Simulation summary

| Crystal | Symmetry | Functional | Calculated band gap [eV] |
|---|---|---|---|
| RbAgCdS2 | Cmme | HSE06 | 2.74 |
| MnCoCsCl<sub>6</sub> | No. 5 | r2SCAN+U+rVV10 | 0.66 |